Calculated properties

When the aqueous conversion of [Ce(OH)(H2O)7]²⁺ (dodecahedral, doublet) to [Ce(OH)(H2O)5]²⁺ (octahedral, doublet) (balanced with H2O(l)) is calculated with PBE0-D3(BJ)/SMD//B3LYP-D4 with no outer waters (remark: not checked against measurements), the Gibbs energy change under standard-state conditions at 25 °C is 0.7 kJ/mol.

We ran PBE0-D3(BJ)/SMD//B3LYP-D4 with no outer waters on the aqueous conversion of [Sn(H3SiO4)(H2O)4]⁺ (roughly square pyramidal, singlet, ligand bound by 1 O, protonated at O ×3) to [Sn(H3SiO4)(H2O)2]⁺ (trigonal pyramidal, singlet, ligand bound by 1 O, protonated at O ×3) (balanced by liquid water; ligand, in any protonation state: silicate) (remark: not checked against measurements) and found that its Gibbs energy change under standard-state conditions at 25 °C is -11.4 kJ/mol.

When the aqueous conversion of [Ce(C6H5O2)(H2O)7]²⁺ (tricapped trigonal prismatic, doublet, ligand bound by 1 phenolic O and 1 phenolic OH, protonated at coordinated phenolic O) to [Ce(C6H5O2)(H2O)7]²⁺ (dodecahedral, doublet, ligand bound by 1 phenolic O, protonated at phenolic O) (ligand, in any protonation state: catecholate) is calculated with ωB97M-V/SMD//B3LYP-D4 with 12 explicit outer waters and a learned potential's vibrations (remark: not checked against measurements; unsure by about 10 kJ/mol), the Gibbs energy change under standard-state conditions at 25 °C is 13.0 kJ/mol.

When the aqueous conversion of [Sn(H3SiO4)(H2O)4]⁺ (roughly square pyramidal, singlet, ligand bound by 1 O, protonated at O ×3) to [Sn(H3SiO4)(H2O)3]⁺ (seesaw, singlet, ligand bound by 1 O, protonated at O ×3) (balanced by liquid water; ligand, in any protonation state: silicate) is calculated with LC-ωPBE-D3(BJ)/SMD//B3LYP-D4 with no outer waters (remark: not checked against measurements), the Gibbs energy change under standard-state conditions at 25 °C is -14.0 kJ/mol.

When the aqueous conversion of [Se(OH)3]⁺ (trigonal pyramidal, singlet) to [Se(OH)3(H2O)]⁺ (seesaw, singlet) (balanced by liquid water) is calculated with r2SCAN-D4/SMD//B3LYP-D4 with no outer waters (remark: not checked against measurements), the Gibbs energy change under standard-state conditions at 25 °C is 1.6 kJ/mol.

When the aqueous conversion of [Ag(H2O)5]⁺ (trigonal bipyramidal, singlet) to [Ag(H2O)3]⁺ (trigonal planar, singlet) (balanced with H2O(l)) is calculated with LC-ωPBE-D3(BJ)/SMD//B3LYP-D4 with no outer waters (remark: not checked against measurements; a structure keeps a stray imaginary mode), the Gibbs energy change under standard-state conditions at 25 °C is -11.2 kJ/mol.

When the aqueous conversion of [VOF(OH)(H2O)3]⁺ (distorted octahedral, singlet) to [VOF(OH)(H2O)2]⁺ (trigonal bipyramidal, singlet) (balanced with H2O(l)) is calculated with PBE0-D3(BJ)/SMD//B3LYP-D4 with no outer waters (remark: not checked against measurements), the Gibbs energy change under standard-state conditions at 25 °C is 7.5 kJ/mol.

When the aqueous conversion of [TiO(C3H4O4)(H2O)4]²⁺ (distorted octahedral, singlet, ligand bound by 1 carboxyl O, protonated at carboxyl O ×2) to [Ti(C3H3O4)(OH)(H2O)3]²⁺ (octahedral, singlet, ligand bound by 2 carboxyl O, protonated at carboxyl O) (balanced by liquid water; ligand, in any protonation state: malonate) is calculated with LC-ωPBE-D3(BJ)/SMD//B3LYP-D4 with no outer waters (remark: not checked against measurements), the Gibbs energy change under standard-state conditions at 25 °C is 11.4 kJ/mol.

We ran PBE0-D3(BJ)/SMD//B3LYP-D4 with no outer waters on the aqueous conversion of [In(C3H2O4)(OH)(H2O)3] (octahedral, singlet, ligand bound by 2 carboxyl O) to [In(C3H3O4)(OH)2(H2O)3] (octahedral, singlet, ligand bound by 1 carboxyl O, protonated at carboxyl O) (balanced by liquid water; ligand, in any protonation state: malonate) (remark: not checked against measurements) and found that its Gibbs energy change under standard-state conditions at 25 °C is 30.6 kJ/mol.

We ran PBE0-D3(BJ)/SMD//B3LYP-D4 with no outer waters on the aqueous conversion of [Cu(C5H7NO4)(H2O)3] (square pyramidal, doublet, ligand bound by 1 amine N and 1 carboxyl O) to [Cu(C5H7NO4)(H2O)2] (square pyramidal, doublet, ligand bound by 1 amine N and 2 carboxyl O) (balanced by liquid water; ligand, in any protonation state: L-glutamate) (remark: not checked against measurements) and found that its Gibbs energy change under standard-state conditions at 25 °C is 3.8 kJ/mol.

We ran LC-ωPBE-D3(BJ)/SMD//B3LYP-D4 with no outer waters on the aqueous conversion of [In(C6H4O2)(H2O)4]⁺ (octahedral, singlet, ligand bound by 2 phenolic O) to [In(C6H5O2)(OH)(H2O)3]⁺ (octahedral, singlet, ligand bound by 1 phenolic O and 1 phenolic OH, protonated at coordinated phenolic O) (balanced by liquid water; ligand, in any protonation state: catecholate) (remark: not checked against measurements) and found that its Gibbs energy change under standard-state conditions at 25 °C is 18.3 kJ/mol.

When the aqueous conversion of [Cu(C6H5N3)(H2O)2]⁺ (distorted T-shaped, singlet, ligand bound by 1 ring N, protonated at ring N) to [Cu(C6H5N3)(H2O)]⁺ (linear, singlet, ligand bound by 1 ring N, protonated at ring N) (balanced by liquid water; ligand, in any protonation state: benzotriazole) is calculated with LC-ωPBE-D3(BJ)/SMD//B3LYP-D4 with no outer waters (remark: not checked against measurements), the Gibbs energy change under standard-state conditions at 25 °C is 0.0 kJ/mol.

We ran ωB97M-V/SMD//B3LYP-D4 with no outer waters on the aqueous conversion of [LaF(OH)(H2O)6]⁺ (distorted dodecahedral, singlet) to [LaF(OH)(H2O)4]⁺ (octahedral, singlet) (balanced with H2O(l)) (remark: not checked against measurements) and found that its Gibbs energy change under standard-state conditions at 25 °C is -11.4 kJ/mol.

We ran PBE0-D3(BJ)/SMD//B3LYP-D4 with no outer waters on the aqueous conversion of [CeO(H2O)6]²⁺ (pentagonal bipyramidal, singlet) to [CeO(H2O)5]²⁺ (octahedral, singlet) (balanced with H2O(l)) (remark: not checked against measurements) and found that its Gibbs energy change under standard-state conditions at 25 °C is 5.0 kJ/mol.

We ran LC-ωPBE-D3(BJ)/SMD//B3LYP-D4 with no outer waters on the aqueous conversion of [Hg(NH3)(OH)(H2O)2]⁺ (distorted seesaw, singlet) to [Hg(NH3)(OH)]⁺ (linear, singlet) (balanced by liquid water) (remark: not checked against measurements) and found that its Gibbs energy change under standard-state conditions at 25 °C is -13.0 kJ/mol.

We ran r2SCAN-D4/SMD//B3LYP-D4 with no outer waters on the aqueous conversion of [Ta(CH4N2O)(OH)5] (octahedral, singlet, ligand bound by 1 carbonyl O) to [TaO(CH4N2O)(OH)3] (trigonal bipyramidal, singlet, ligand bound by 1 carbonyl O) (balanced by liquid water; ligand, in any protonation state: urea) (remark: not checked against measurements) and found that its Gibbs energy change under standard-state conditions at 25 °C is 12.4 kJ/mol.

We ran r2SCAN-D4/SMD//B3LYP-D4 with no outer waters on the aqueous conversion of [CrO2F2] (tetrahedral, singlet) to [CrO2F2(H2O)2] (octahedral, singlet) (balanced by liquid water) (remark: not checked against measurements) and found that its Gibbs energy change under standard-state conditions at 25 °C is 3.9 kJ/mol.

We ran LC-ωPBE-D3(BJ)/SMD//B3LYP-D4 with no outer waters on the aqueous conversion of [Ni(C2H3O2)2(H2O)3] (distorted octahedral, triplet, ligand bound by 3 carboxyl O) to [Ni(C2H3O2)2(H2O)2] (octahedral, triplet, ligand bound by 4 carboxyl O) (balanced by liquid water; ligand, in any protonation state: acetate) (remark: not checked against measurements) and found that its Gibbs energy change under standard-state conditions at 25 °C is -0.2 kJ/mol.

When the aqueous conversion of [Ce(NH3)(OH)(H2O)7]³⁺ (capped square antiprismatic, singlet) to [Ce(NH3)(OH)(H2O)5]³⁺ (capped trigonal prismatic, singlet) (balanced with H2O(l)) is calculated with LC-ωPBE-D3(BJ)/SMD//B3LYP-D4 with no outer waters (remark: not checked against measurements), the Gibbs energy change under standard-state conditions at 25 °C is -15.8 kJ/mol.

We ran ωB97M-V/SMD//B3LYP-D4 with no outer waters on the aqueous conversion of [MoO(HO2)(O2)2(H2O)]⁻ (roughly pentagonal bipyramidal, singlet, ligand bound by 5 O, protonated at O) to [MoO(H2O2)(O2)2(OH)]⁻ (pentagonal bipyramidal, singlet, ligand bound by 4 O and 1 OH, protonated at O and coordinated O) (balanced by liquid water; ligand, in any protonation state: peroxide) (remark: not checked against measurements) and found that its Gibbs energy change under standard-state conditions at 25 °C is 5.3 kJ/mol.

We ran ωB97M-V/SMD//B3LYP-D4 with no outer waters on the aqueous conversion of [Ru(HPO4)(H2O)5]⁺ (octahedral, doublet, ligand bound by 1 phosphoryl O, protonated at phosphoryl O) to [Ru(H2PO4)(OH)(H2O)4]⁺ (octahedral, doublet, ligand bound by 1 phosphoryl O, protonated at phosphoryl O ×2) (balanced by liquid water; ligand, in any protonation state: phosphate) (remark: not checked against measurements) and found that its Gibbs energy change under standard-state conditions at 25 °C is -10.4 kJ/mol.

We ran LC-ωPBE-D3(BJ)/SMD//B3LYP-D4 with no outer waters on the aqueous conversion of [Ni(C3H2O4)(OH)(H2O)3]⁻ (octahedral, triplet, ligand bound by 2 carboxyl O) to [Ni(C3H2O4)(OH)(H2O)4]⁻ (octahedral, triplet, ligand bound by 1 carboxyl O) (balanced by liquid water; ligand, in any protonation state: malonate) (remark: not checked against measurements) and found that its Gibbs energy change under standard-state conditions at 25 °C is 16.1 kJ/mol.

When the aqueous conversion of [Cu(C6H12NO4)(H2O)] (roughly tetrahedral, singlet, ligand bound by 1 alcohol OH, 1 amine N and 1 carboxyl O, protonated at alcohol O and coordinated alcohol O) to [Cu(C6H12NO4)(H2O)2] (tetrahedral, singlet, ligand bound by 1 amine N and 1 carboxyl O, protonated at alcohol O ×2) (balanced by liquid water; ligand, in any protonation state: bicinate) is calculated with LC-ωPBE-D3(BJ)/SMD//B3LYP-D4 with no outer waters (remark: not checked against measurements), the Gibbs energy change under standard-state conditions at 25 °C is 29.6 kJ/mol.

We ran r2SCAN-D4/SMD//B3LYP-D4 with no outer waters on the aqueous conversion of [Co(C2H4O7P2)(H2O)3]⁻ (octahedral, quintet, ligand bound by 1 alcohol O and 2 phosphoryl O, protonated at phosphoryl O) to [Co(C2H4O7P2)(H2O)2]⁻ (trigonal bipyramidal, quintet, ligand bound by 1 alcohol O and 2 phosphoryl O, protonated at phosphoryl O) (balanced by liquid water; ligand, in any protonation state: 1-hydroxyethane-1,1-diphosphonate) (remark: not checked against measurements; a ligand is largely a radical, so the oxidation state is only formal) and found that its Gibbs energy change under standard-state conditions at 25 °C is 17.0 kJ/mol.